crystal	space group	case	method	static dielectric constant	experiment
ordered Cd₀.₅Zn₀.₅S₀.₅Se₀.₅	P4̄m2	-	DFT (r2SCAN)	9.5	-
Sr₂Ti₂SnO₈	C2/m	-	DFT (PBEsol)	41.2	-
CuBC₄N₄	P4̄3m	-4.5% axial strain in the [001] direction	DFT (PBEsol)	3.4	-
2H-YCuO2	P63/mmc	-0.8% uniaxial strain along [0001]	DFT (r2SCAN)	10.3	-
perovskite LaLuO₃	-	-2% axial strain in the [100] direction	DFT (r2SCAN)	33.5	unstrained LaLuO3 (perovskite, Pnma): static permittivity = 22 (single crystal)
RbKAgAs	P2₁/m	-	DFT (r2SCAN)	10.4	-
Cs₂AuScH₆	Cm	-	DFT (r2SCAN)	7.1	-
MgInAlSe₄	I4̄	+0.5% equibiaxial strain in (110)	DFT (PBEsol)	9.2	-